First-principles data

* Cu2SiSe2S (Cmc21, no. 36): rVV10+U (remark: doubtful: it includes the strain energy of another functional's geometry) excess enthalpy over a mechanical mixture of Cmc21 Cu2SiS3 and Cmc21 Cu2SiSe3 15.65 meV/atom
* Ru4FeIr4 (I4/mmm, no. 139), (1 0 1) surface plane, 13.6 Å thick: DFT (PBEsol) DOS near EF (about ±0.2 eV) 1.127 states/eV per atom, spin polarization near the Fermi level -2.24 %, maximum local spin moment 2.459 μB
* thortveitite (Sc2Si2O7) (C2/m), Ir substituting for Si, 1 in 8: DFT (PBEsol) net spin magnetisation per cell 1 μB, maximum local spin moment 0.430 μB
* TaPt2, slab cut parallel to the (001) plane, t_film ≈ 8 Å, surface ∥ parent {11-20}_hex, Nb replacing the outermost Ta: HSE03 vacuum work function 3.9 eV
* CsMgBi (P4/nmm, no. 129), (1 0 0) surface plane, 5.0 Å thick: DFT (PBEsol) mean NN distance 3.157 Å, slab thickness between the outermost nuclei 3.931 Å, shortest interatomic distance 2.881 Å
* LaIr2Al3 (Cmcm), neutral Al-on-Ir antisite, 24-atom cell, from the pure elements: PET-MAD-S 1.6 (machine-learned potential) ΔEf 1.4 eV
* MgSeO4 (I-4, no. 82), (1 0 0) surface plane, 5.4 Å thick: r2SCAN meta-GGA electron affinity 3.9 eV
* LiGeBiTe3 (P3m1, no. 156): HSE06 hybrid DFT formation energy from the elements -0.4 eV per atom
* WO2 (Fm-3m, no. 225), indium at the tungsten position, 1 of 8 replaced: DFT (PBEsol) substitution energy -1.8 eV
* D03 Fe3Ge, gold at the iron position (next to 8 Fe), 1 of 24 replaced: DFT (PBEsol) DOS near EF (about ±0.4 eV) 0.862 states/eV per atom, spin polarization near the Fermi level -4.57 %, net spin magnetisation per cell 39.09 μB, maximum local spin moment 2.576 μB
* Au5AgSi (P4/mmm), neutral Ag interstitial, 28-atom cell, from the pure elements: LAK (remark: doubtful: it includes the strain energy of another functional's geometry) ΔEf 1.9 eV
* Ge2Sb4S3Te5 (Cm, no. 8): HSE06 hybrid DFT calculated occupied-unoccupied gap 0.087 eV